Compound & Symmetry & Case & Theory & Remark & Result & expt. \\
\hline
normal spinel manganese gallate & - & - & r2SCAN+U & - & mean linear thermal expansion (100 K) 1.7 ppm/K; mean linear thermal expansion (200 K) 4.9 ppm/K; mean linear thermal expansion (300 K) 6.7 ppm/K; mean linear thermal expansion (400 K) 7.5 ppm/K; mean linear thermal expansion (500 K) 8.0 ppm/K; mean linear thermal expansion (700 K) 8.5 ppm/K & - \\
Zn2GeSiP4 & I-4 & - & r2SCAN + SOC & - & undoped Seebeck coefficient with scattering by density of states (900 K) -235 μV/K & - \\
orthorhombic indium(I) tetrafluoroborate & No. 62 & holes & HSE06 + SOC & The holes are so heavy that they may hop rather than move in bands, which the calculation assumes & Seebeck coefficient at 900 K (doping 1e+18 per cm³) 891 μV/K; Seebeck coefficient at 900 K (doping 1e+19 per cm³) 692 μV/K; Seebeck coefficient at 900 K (doping 1e+20 per cm³) 494 μV/K; Seebeck coefficient at 900 K (doping 1e+21 per cm³) 294 μV/K & - \\
rhombohedral rubidium hexafluorobromate(V) & No. 166 & - & HSE & - & electronic permittivity 2.32; refractive index 1.52; birefringence 0.031; reflectance below the gap 0.043; electronic polarisability 9.61 Å³ per formula unit & - \\
cubic PtIn₆Ga₂O₈ & No. 225 & - & r²SCAN & - & band edge's slope at 300 K (conduction edge at a fixed lattice) -0.09 meV/K; band edge's zero point shift (conduction edge at a fixed lattice) -57 meV; band edge's shift at 300 K (conduction edge at a fixed lattice) -70 meV & - \\
BaPtSn3 & I4mm & - & r²SCAN & - & mean phonon frequency (Ba) 81 cm-1; mean phonon frequency (Pt) 95 cm-1; mean phonon frequency (Sn) 113 cm-1 & - \\
Sr3(BO3)2 & R-3c & - & r²SCAN & - & band edge's slope at 300 K (conduction edge at a fixed lattice) -0.47 meV/K; band edge's zero point shift (conduction edge at a fixed lattice) -219 meV; band edge's shift at 300 K (conduction edge at a fixed lattice) -302 meV & - \\
orthorhombic PbReO₄Cl & No. 31 & holes & HSE06 + SOC & - & Seebeck coefficient at 300 K (doping 1e+18 per cm³) 668 μV/K; Seebeck coefficient at 300 K (doping 1e+19 per cm³) 470 μV/K; Seebeck coefficient at 300 K (doping 1e+20 per cm³) 274 μV/K; Seebeck coefficient at 300 K (doping 1e+21 per cm³) 96 μV/K & - \\
NaVSi₂O₆ pyroxene & - & - & r2SCAN+U & - & net moment 0.00 μB/atom & - \\
rhombohedral ScIn₂CrO₆ & No. 146 & at 600 kelvin & r2SCAN+U & - & frequency below which heat is carried (50%) 68 cm-1; frequency below which heat is carried (90%) 151 cm-1 & - \\
cubic yttrium hexaboride & No. 221 & Y 3d5/2 core level & HSE & - & binding energy from the Fermi level 156.72 eV & - \\
tetragonal Al₂CS & No. 115 & - & HSE06 + SOC & - & undoped conductivity over relaxation time (a, 600 K) 3.3e-05 ×10¹⁸ per Ω m s; undoped conductivity over relaxation time (a, 900 K) 0.0036 ×10¹⁸ per Ω m s; undoped conductivity over relaxation time (c, 600 K) 3.8e-05 ×10¹⁸ per Ω m s; undoped conductivity over relaxation time (c, 900 K) 0.0037 ×10¹⁸ per Ω m s & - \\
triclinic BaAg₂SnSe₃S & No. 1 & - & r2SCAN+rVV10 and r2SCAN & signs depend on the cell's orientation & piezoelectric strain coefficient (d11) 7.3 pC/N; piezoelectric strain coefficient (d12) -2.8 pC/N; piezoelectric strain coefficient (d13) -3.0 pC/N; piezoelectric strain coefficient (d14) 1.0 pC/N; piezoelectric strain coefficient (d15) -3.5 pC/N; piezoelectric strain coefficient (d16) 4.9 pC/N & - \\
rhombohedral ScAl(BO₃)₂ & No. 148 & - & r²SCAN & - & rms displacement at 298 K (O, c) 0.075 Å; rms displacement at 298 K (O, perpendicular to c) 0.062 Å & - \\
orthorhombic tantalum oxytrifluoride & No. 63 & - & r2SCAN+rVV10 & - & nearest neighbours (Ta–F) 1.88 Å; nearest neighbours (Ta–O) 1.88 Å & - \\
orthorhombic HgCd₂Te₃ & No. 36 & - & r2SCAN+rVV10 & - & isochoric specific heat at 298 K 0.181 J/(g K) & - \\
orthorhombic ruthenium sesquisilicide & - & - & r2SCAN + SOC & The undoped crystal's own electrons and holes change the coefficient by 10 μV/K or more up to 10¹⁸ per cm³ at 900 K, and the second set's often at heavier doping and lower temperature too. Those values hang on the gap, and on giving electrons and holes the same relaxation time. HSE06 gives these bands a gap of 1.08 eV & undoped conductivity over relaxation time (a, 600 K) 0.0050 ×10¹⁸ per Ω m s; undoped conductivity over relaxation time (a, 900 K) 0.067 ×10¹⁸ per Ω m s; undoped conductivity over relaxation time (b, 600 K) 0.014 ×10¹⁸ per Ω m s; undoped conductivity over relaxation time (b, 900 K) 0.19 ×10¹⁸ per Ω m s; undoped conductivity over relaxation time (c, 600 K) 0.0094 ×10¹⁸ per Ω m s; undoped conductivity over relaxation time (c, 900 K) 0.14 ×10¹⁸ per Ω m s & - \\
Rb6H5Cl & C2/m & - & r2SCAN+rVV10 & - & highest phonon frequency 758 cm-1; highest longitudinal phonon frequency at gamma 758 cm-1; mean phonon frequency 275 cm-1; Debye temperature of the mean phonon frequency 527 K; widest phonon gap 268 cm-1; zero point energy 51.1 meV/atom & - \\
rhombohedral Ge₂O₃ & No. 148 & conduction-band electrons & r2SCAN + SOC & - & Seebeck coefficient at 600 K (doping 1e+18 per cm³) -745 μV/K; Seebeck coefficient at 600 K (doping 1e+19 per cm³) -547 μV/K; Seebeck coefficient at 600 K (doping 1e+20 per cm³) -348 μV/K; Seebeck coefficient at 600 K (doping 1e+21 per cm³) -152 μV/K & - \\
hexagonal ScCuGe & No. 189 & - & r²SCAN & - & highest phonon frequency 295 cm-1; mean phonon frequency 178 cm-1; Debye temperature of the mean phonon frequency 342 K; widest phonon gap 0 cm-1; zero point energy 33.1 meV/atom; isochoric specific heat at 298 K 0.386 J/(g K) & - \\
monoclinic Sr₂InF₇ & No. 14 & at 300 kelvin & r²SCAN & - & frequency below which heat is carried in 100 nm grains (50%) 52 cm-1; frequency below which heat is carried in 100 nm grains (90%) 173 cm-1 & - \\
HfNi2Si2 & I4/mmm & - & r²SCAN & - & mean linear thermal expansion (1000 K) 10.1 ppm/K; mean linear thermal expansion (1300 K) 10.2 ppm/K & - \\
orthorhombic BaCoOS & No. 63 & - & r²SCAN & - & rms displacement at 298 K (Ba, a) 0.089 Å; rms displacement at 298 K (Ba, b) 0.095 Å; rms displacement at 298 K (Ba, c) 0.092 Å; rms displacement at 298 K (Co, a) 0.087 Å; rms displacement at 298 K (Co, b) 0.083 Å; rms displacement at 298 K (Co, c) 0.084 Å & - \\
CsC4O3N2H4I & P-1 & holes & HSE06 + SOC & - & Seebeck coefficient at 300 K (doping 1e+18 per cm³) 690 μV/K; Seebeck coefficient at 300 K (doping 1e+19 per cm³) 491 μV/K; Seebeck coefficient at 300 K (doping 1e+20 per cm³) 291 μV/K; Seebeck coefficient at 300 K (doping 1e+21 per cm³) 80 μV/K & - \\
huntite-type holmium aluminum borate & - & conduction-band electrons & HSE & - & Seebeck coefficient at 300 K (doping 1e+18 per cm³) -673 μV/K; Seebeck coefficient at 300 K (doping 1e+19 per cm³) -475 μV/K; Seebeck coefficient at 300 K (doping 1e+20 per cm³) -280 μV/K; Seebeck coefficient at 300 K (doping 1e+21 per cm³) -107 μV/K & - \\
A15 Mo3Ge & Pm-3n & - & r²SCAN & - & electron phonon coupling lambda 0.47; three lowest branches share of lambda 10 %; superconducting temperature 1.2 K; superconducting temperature anisotropic 1.3 K; superconducting temperature by McMillan's formula 1.4 K; superconducting temperature by Allen and Dynes formula 1.4 K & electron–phonon coupling constant = 0.46 (A15, by McMillan's formula, disordered sample, residual resistivity about 45 uohm cm, mu*=0.1), superconducting temperature = 1.43 K (A15) \\
orthorhombic Sr₂InAlO₅ & No. 36 & at 300 kelvin & r²SCAN & - & median free path (heat carriers) 21 nm; median speed (heat carriers) 2.8 km/s; median lifetime (heat carriers) 7.4 ps & - \\
tetragonal GaOF & No. 92 & - & r²SCAN & - & vibrational free energy (50 K) 66 meV/atom; vibrational free energy (100 K) 65 meV/atom; vibrational free energy (200 K) 56 meV/atom; vibrational free energy (298 K) 40 meV/atom; vibrational free energy (600 K) -47 meV/atom; vibrational free energy (1000 K) -217 meV/atom & - \\
cubic Cu₃CrSe₄ & No. 215 & - & r²SCAN & - & energy of formation -0.38 eV/atom & - \\
tetragonal Ba₂LaZn₂TaO₈ & No. 123 & holes & HSE06 + SOC & - & highest power factor over relaxation time (300 K) 7.2 ×10¹⁰ W/(m K² s); highest power factor over relaxation time (600 K) 18 ×10¹⁰ W/(m K² s); highest power factor over relaxation time (900 K) 28 ×10¹⁰ W/(m K² s) & - \\
monoclinic magnesium niobate & No. 14 & - & r²SCAN & - & vibrational free energy (50 K) 73 meV/atom; vibrational free energy (100 K) 72 meV/atom; vibrational free energy (200 K) 65 meV/atom; vibrational free energy (298 K) 51 meV/atom; vibrational free energy (600 K) -27 meV/atom; vibrational free energy (1000 K) -184 meV/atom & - \\
orthorhombic Li₂(OH)I & No. 62 & - & r²SCAN & - & mean on site force constant (Li) 64 N/m; mean on site force constant (O) 359 N/m; mean on site force constant (H) 274 N/m; mean on site force constant (I) 36 N/m & - \\